compound  symmetry  case  method  remark  result
Co6Ge4HfSi2  P-6m2  -  revTPSS  -  density of states within about 0.4 eV of the Fermi energy 0.608 states/eV per atom
InLiO  P4222  at 8 GPa  r2SCAN meta-GGA  -  density of states within about 0.4 eV of the Fermi energy 0.300 states/eV per atom
MoS8TaW2  P-6m2  -  PBE+D3(BJ)  doubtful  density of states within about 0.4 eV of the Fermi energy 0.173 states/eV per atom
NbS8W3  P-6m2  +3% biaxial strain in the (0001) plane, other dimensions held  GGA-PBE  doubtful  density of states within about 0.4 eV of the Fermi energy 0.191 states/eV per atom
ordered ZrS0.75Se1.25  P3m1  -  PBE+D3(BJ)  doubtful  density of states within about 0.4 eV of the Fermi energy 0.268 states/eV per atom
Hf3Nb2O10  I4/mmm  -  SCAN  -  density of states within about 0.4 eV of the Fermi energy 0.557 states/eV per atom
PbSi3C2Ge2  P3m1  on the lattice of SnSi3C2Ge2  GGA-PBE  -  density of states within about 0.4 eV of the Fermi energy 0.240 states/eV per atom
InBi2Ga3N6  P31m  -  GGA-PBE  -  density of states within about 0.4 eV of the Fermi energy 0.084 states/eV per atom
CoFe15  Pm-3m  -1% uniaxial strain along [001]  GGA-PBEsol  -  density of states within about 0.4 eV of the Fermi energy 0.844 states/eV per atom; spin polarisation near the Fermi level 26.62 %; maximum site-projected spin moment 2.322 μB; ΔE vs. the undeformed cell 0.731 meV/atom; uniaxial stress (+ tensile, − compressive) -2.120 GPa
ordered W0.5Mo0.5Al5  P312  +1% uniaxial strain along [1-100]  GGA-PBE  -  density of states within about 0.4 eV of the Fermi energy 0.196 states/eV per atom; ΔE vs. the undeformed cell 0.925 meV/atom; uniaxial stress (+ tensile, − compressive) 1.993 GPa
rhombohedral Bi  R-3m  -  vdW-DF-C09  doubtful  density of states within about 0.4 eV of the Fermi energy 0.187 states/eV per atom
Se6SnTa3  P63/mcm  on the lattice of Ta3SnS6  GGA-PBE  doubtful  density of states within about 0.4 eV of the Fermi energy 0.310 states/eV per atom
Co6GeSi5  Pmm2  -2.25% uniaxial strain along [001]  PBE+D2  -  density of states within about 0.4 eV of the Fermi energy 0.671 states/eV per atom; spin polarisation near the Fermi level -8.15 %; maximum site-projected spin moment 0.472 μB
C3N3NbSi5  P3m1  -  r2SCAN meta-GGA  -  density of states within about 0.4 eV of the Fermi energy 0.129 states/eV per atom
Co9MoTa2  R3m  -  DFT-LDA  -  density of states within about 0.4 eV of the Fermi energy 0.967 states/eV per atom
Sn2SrCaNb4O12  I4/mmm  -  r2SCAN meta-GGA  -  density of states within about 0.4 eV of the Fermi energy 0.289 states/eV per atom